Simulation summary

DFT-LDA predicts that LiCuAg2ZrSe4 in P-42m (remark: doubtful: it includes the strain energy of another functional's geometry) has a mixing energy relative to LiAg3ZrSe4 and LiCu3ZrSe4 in the P-43m structure of -13.99 meV atom⁻¹. GGA-PBEsol gives LiCu2AgZrSe4 in P-42m (remark: doubtful: the cell and its end members may not have kept one structure) a mixing energy relative to LiAg3ZrSe4 and LiCu3ZrSe4 in the P-43m structure of -12.70 meV atom⁻¹.